First-principles data

Sr0.5Pb0.5ZrO3–BaZr0.5Sn0.5O3 heterointerface (substrate: Sr0.5Pb0.5ZrO3(001)) / a dielectric-dependent hybrid + SOC / VBO (Sr0.5Pb0.5ZrO3 − BaZr0.5Sn0.5O3) 1.268 eV / computed Eg(Sr0.5Pb0.5ZrO3) 4.310 eV / computed Eg(BaZr0.5Sn0.5O3) 6.623 eV
NaTaO3–NaNb0.75Sb0.25O3 heterointerface (substrate: SrTiO3(001)) / a dielectric-dependent hybrid + SOC / VBO (NaTaO3 − NaNb0.75Sb0.25O3) -0.068 eV / computed Eg(NaTaO3) 4.452 eV / computed Eg(NaNb0.75Sb0.25O3) 3.746 eV
ZnS0.1875Se0.3125Te0.5/Al0.375Ga0.625As0.375Sb0.625 on InAs0.3125P0.6875(110) / HSE06 + SOC / VBO (ZnS0.1875Se0.3125Te0.5 − Al0.375Ga0.625As0.375Sb0.625) -0.764 eV / computed Eg(ZnS0.1875Se0.3125Te0.5) 1.743 eV / computed Eg(Al0.375Ga0.625As0.375Sb0.625) 1.110 eV
LaAl0.75Sc0.25O3–PbTiO3 heterointerface (substrate: PbTiO3(001)) / a dielectric-dependent hybrid + SOC / VBO (LaAl0.75Sc0.25O3 − PbTiO3) -1.080 eV / computed Eg(LaAl0.75Sc0.25O3) 6.045 eV / computed Eg(PbTiO3) 2.467 eV
Zn0.75Mg0.25S0.125Se0.875–Ge heterointerface (substrate: Ge(110)) / HSE06 + SOC / VBO (Zn0.75Mg0.25S0.125Se0.875 − Ge) -1.856 eV / computed Eg(Zn0.75Mg0.25S0.125Se0.875) 2.619 eV / computed Eg(Ge) 0.716 eV
SiGe (90.625% Ge)–GaAs heterointerface (substrate: GaAs(110)) / HSE06 + SOC / VBO (Si0.09375Ge0.90625 − GaAs) 0.533 eV / computed Eg(Si0.09375Ge0.90625) 0.745 eV / computed Eg(GaAs) 1.304 eV
CaSnO3–KNbO3 heterointerface (substrate: PrScO3(001)) / a dielectric-dependent hybrid + SOC / VBO (CaSnO3 − KNbO3) -0.864 eV / computed Eg(CaSnO3) 4.611 eV / computed Eg(KNbO3) 2.821 eV
In0.625Al0.375Sb/Hg0.125Zn0.125Mg0.75Te on InSb(110) / HSE06 + SOC / VBO (In0.625Al0.375Sb − Hg0.125Zn0.125Mg0.75Te) 1.031 eV / computed Eg(In0.625Al0.375Sb) 0.428 eV / computed Eg(Hg0.125Zn0.125Mg0.75Te) 2.079 eV
PbSn0.5Ti0.5O3/KTaO3 on SrTiO3(001) / a dielectric-dependent hybrid + SOC / VBO (PbSn0.5Ti0.5O3 − KTaO3) 1.024 eV / computed Eg(PbSn0.5Ti0.5O3) 3.077 eV / computed Eg(KTaO3) 3.854 eV
BaTiO3–K0.5Ag0.5SbO3 heterointerface (substrate: SrTiO3(001)) / a dielectric-dependent hybrid + SOC / VBO (BaTiO3 − K0.5Ag0.5SbO3) -0.104 eV / computed Eg(BaTiO3) 3.203 eV / computed Eg(K0.5Ag0.5SbO3) 1.165 eV
NaNbO3–La0.5Bi0.5Al0.25Sc0.75O3 heterointerface (substrate: NaNbO3(001)) / a dielectric-dependent hybrid + SOC / VBO (NaNbO3 − La0.5Bi0.5Al0.25Sc0.75O3) -0.912 eV / computed Eg(NaNbO3) 3.531 eV / computed Eg(La0.5Bi0.5Al0.25Sc0.75O3) 3.592 eV
InAlSb (31.25% In)–MgSeTe (68.75% Te) heterointerface (substrate: Zn0.5625Cd0.4375Te(110)) / HSE06 + SOC / VBO (In0.3125Al0.6875Sb − MgSe0.3125Te0.6875) 1.502 eV / computed Eg(In0.3125Al0.6875Sb) 1.338 eV / computed Eg(MgSe0.3125Te0.6875) 2.797 eV
AlGaAs (43.75% Al)–Ge heterointerface (substrate: GaAs(110)) / HSE06 + SOC / VBO (Al0.4375Ga0.5625As − Ge) -0.875 eV / computed Eg(Al0.4375Ga0.5625As) 1.921 eV / computed Eg(Ge) 0.711 eV
β-AlIn0.5Ga0.5O3–β-Al0.75In0.25GaO3 heterointerface (substrate: β-AlIn0.5Ga0.5O3(010)) / a dielectric-dependent hybrid + SOC (remark: this method failed a lab check: barrier for holes) / VBO (β-AlIn0.5Ga0.5O3 − β-Al0.75In0.25GaO3) -0.109 eV
β-AlIn0.25Ga0.75O3/β-In0.25Ga1.75O3 on β-Ga2O3(−201) / a dielectric-dependent hybrid + SOC (remark: this method failed a lab check: barrier for holes) / VBO (β-AlIn0.25Ga0.75O3 − β-In0.25Ga1.75O3) -0.215 eV
MgZnO (12.5% Mg)–MgZnO (31.25% Mg) heterointerface (substrate: GaN(0001)) / HSE06 + SOC (remark: this method failed a lab check: barrier for holes) / VBO (Mg0.125Zn0.875O − Mg0.3125Zn0.6875O) 0.163 eV
AlN/Al0.125Ga0.875N on AlN(0001) / HSE06 + SOC (remark: this method failed a lab check: barrier for holes) / VBO (AlN − Al0.125Ga0.875N) -0.768 eV
BiAlO3–La0.5Bi0.5AlO3 heterointerface (substrate: LSAT(001)) / a dielectric-dependent hybrid + SOC / VBO (BiAlO3 − La0.5Bi0.5AlO3) 0.243 eV / computed Eg(BiAlO3) 2.878 eV / computed Eg(La0.5Bi0.5AlO3) 4.371 eV
β-Al1.25In0.25Ga0.5O3–β-(Al0.25Ga0.75)2O3 heterointerface (substrate: β-Al1.25In0.25Ga0.5O3(001)) / a dielectric-dependent hybrid + SOC (remark: this method failed a lab check: barrier for holes) / VBO (β-Al1.25In0.25Ga0.5O3 − β-(Al0.25Ga0.75)2O3) -0.179 eV
LaScO3–Sr0.5Pb0.5Sn0.5Ti0.5O3 heterointerface (substrate: PbTiO3(001)) / a dielectric-dependent hybrid + SOC / VBO (LaScO3 − Sr0.5Pb0.5Sn0.5Ti0.5O3) -0.658 eV / computed Eg(LaScO3) 6.212 eV / computed Eg(Sr0.5Pb0.5Sn0.5Ti0.5O3) 3.807 eV
In0.1875Al0.3125Ga0.5N–GaN heterointerface (substrate: GaN(10−10)) / HSE06 + SOC (remark: this method failed a lab check: barrier for holes) / VBO (In0.1875Al0.3125Ga0.5N − GaN) -0.112 eV
AgTaO3–BiScO3 heterointerface (substrate: NdScO3(001)) / a dielectric-dependent hybrid + SOC / VBO (AgTaO3 − BiScO3) -0.077 eV / computed Eg(AgTaO3) 3.193 eV / computed Eg(BiScO3) 3.494 eV
PbTi0.25Ge0.75O3–La0.5Bi0.5AlO3 heterointerface (substrate: La0.5Bi0.5AlO3(001)) / a dielectric-dependent hybrid + SOC / VBO (PbTi0.25Ge0.75O3 − La0.5Bi0.5AlO3) 0.714 eV / computed Eg(PbTi0.25Ge0.75O3) 2.724 eV / computed Eg(La0.5Bi0.5AlO3) 4.173 eV
In0.0625Al0.375Ga0.5625N/Al0.6875Ga0.3125N on GaN(0001) / HSE06 + SOC (remark: this method failed a lab check: barrier for holes) / VBO (In0.0625Al0.375Ga0.5625N − Al0.6875Ga0.3125N) 0.208 eV